Simulation summary

AuSbO<sub>2</sub> [P2<sub>1</sub>/m] was studied in AM05, where its m<sub>h</sub>* (harmonic average over directions) equals 1.382 m_e and its maximum zone-centre phonon frequency ω<sub>max</sub> of the modelled cell equals 602.2 cm-1.

Within DFT (LDA), Mg<sub>2</sub>CdI<sub>6</sub> [C2/m] (remark: doubtful) is found to have a m<sub>h</sub>* (harmonic average over directions) of 0.857 m_e.

TiAs<sub>2</sub>S<sub>6</sub> [R3] was studied in rVV10, where its m<sub>h</sub>* (harmonic average over directions) equals 1.498 m_e, its G<sub>VRH</sub> equals 12.02 GPa, its VRH-averaged elastic modulus E equals 29.99 GPa, its elastic stiffness coefficient c<sub>11</sub> equals 54.29 GPa, its elastic stiffness coefficient c<sub>12</sub> equals 19.49 GPa and its elastic stiffness coefficient c<sub>13</sub> equals 2.63 GPa.

Al2S2Se [Cc] was studied in DFT-PBEsol, where its m<sub>h</sub>* (harmonic average over directions) equals 1.450 m_e, its G<sub>VRH</sub> equals 21.64 GPa, its VRH-averaged elastic modulus E equals 52.68 GPa, its Poisson's ratio (Hill) equals 0.217 and its longitudinal wave speed c<sub>L</sub> in a polycrystal equals 4.548 km s⁻¹.

Within DFT-PBEsol, SnHf<sub>2</sub>SiO<sub>8</sub> [Immm] is found to have a m<sub>h</sub>* (harmonic average over directions) of 1.579 m_e, a G<sub>VRH</sub> of 101.8 GPa, a VRH-averaged elastic modulus E of 265.3 GPa, a Poisson's ratio (Hill) of 0.303 and a longitudinal wave speed c<sub>L</sub> in a polycrystal of 6.780 km s⁻¹.

BeLi2Cl4 [I-42m] was studied in TM (remark: doubtful), where its m<sub>h</sub>* (harmonic average over directions) equals 2.909 m_e.

TaRhGe [F-43m] was studied in DFT (LDA) (remark: doubtful), where its m<sub>h</sub>* (harmonic average over directions) equals 0.475 m_e.

Ba2LaO3F [P4/nmm] was studied in DFT-r2SCAN (remark: doubtful), where its m<sub>h</sub>* (harmonic average over directions) equals 1.270 m_e.